First-principles data

Task: estimate the PBEsol result for S3Sr4 (space group R-3m) (remark: without LO-TO splitting).
Answer: ω_max(Γ) 246 cm-1

Q: What does EAM (force field) give for a (001)-oriented Au4Fe surface (space group I4/mmm) (slab thickness = 9.9 Å)?
A: The surface formation energy is 1.01 J m⁻².

Task: estimate the r2SCAN result for Ag substituting for Co in C15 TiCo2 (space group Fd-3m) (1 in 16).
Answer: DOS within ~0.4 eV of EF 1.332 states/eV per atom

Q: What does mBEEF give for a scandium-for-yttrium substitution in La2NSnY (space group P2/m) (1 in every 6 substituted)?
A: The DOS within ~0.4 eV of EF is 0.731 states/eV per atom.